{"compound": "hydroxylated α-cristobalite SiO2(101) (single silanols, 4.9 OH/nm²)", "system": "O atom (in C2H6ClO3Si; bonded to O and C; accepting an H bond from O) of the adsorbed product of the step O-SiMe2Cl* + O3 → O-SiMeCl(OOOMe)* (earlier: SiMe2Cl2 binds at O-H and loses Cl as HCl), at a coverage of 0.61/nm²", "method": "r2SCAN ΔSCF on r2SCAN+rVV10 geometries", "remark": "not checked against measurements; the product may have lower forms", "initial-state part of the O 1s XPS chemical shift relative to oxygen bonded to one neighboring oxygen in O3 vapor [eV]": -0.24}
{"compound": "hydroxylated hexagonal La2O3(0001), with 10.0 OH per nm²", "system": "surface O atom (bonded to H and 2 La, and to Ti of the adsorbate; level with the adsorbate-free surface's top heavy atom; one of 2 alike) beside the adsorbed product of the step O-H* + TiCl4 → O-TiCl3* + HCl, coverage 0.83 per nm²", "method": "r2SCAN ΔSCF on r2SCAN+rVV10 geometries", "remark": "its lab check passed, but had no case like this; one of several forms of this termination; the surface is metastable, as it has a lower form; the substrate's O line converged slowly; the product may have lower forms", "O 1s CLS in the initial-state approximation, relative to the substrate peak [eV]": 1.65}